First-principles data

- K6SO5 in P31m: PBE (remark: doubtful: the cell and its end members may not have kept one structure) energy relative to the composition-weighted average of KS and KO in their P-62m forms -12.39 meV atom⁻¹